DFT-PBEsol gives LaCu4Sb3O4S2Se2 in I4mm a ΔE_mix vs. P4mm Cu2Sb2O2SSe and P4mm Cu2La2O2SSe of -22.30 meV atom⁻¹.